Computed values

Task: estimate the GGA-PBE result for ordered Sn0.5Ge0.2Si0.3 [R3m].
Answer: density of states within about 0.2 eV of the Fermi level 0.104 states/eV per atom

Q: What does PBE+U give for Ba5Ni2CrO10 [I4/mmm]?
A: The energy of formation is -2.20 eV per atom.

Task: estimate the vdW-DF-cx result for ordered AgCl0.8Br0.2 [C2/m].
Answer: mean electron mass 0.25 electron masses

Q: What does GGA-PBEsol give for elpasolite cesium sodium yttrium fluoride [Fm-3m]?
A: The lowest optical phonon at the zone centre (negative if imaginary) is 65.24 cm⁻¹, the mean electronic relative permittivity is 2.339, the long-wavelength refractive index (mean over directions) is 1.529 and the birefringence (extraordinary less ordinary index) is 0.000.

Task: estimate the GGA-PBEsol result for ScInN2 [R-3m].
Answer: energy relative to the P3m1 order 11.45 meV/atom

Q: What does GGA-PBEsol give for Mo6PtAl [Pm-3] (-2% uniaxial strain along [001])?
A: The volume is 14.9 Å³ per atom.

Q: What does GGA-PBEsol give for chalcopyrite copper aluminum telluride?
A: The volume is 26.8 Å³ per atom.

Task: estimate the PBE+D4 result for GaB7N6P2 [Cm] (under 1.5 GPa pressure).
Answer: calculated smallest direct gap 0.836 eV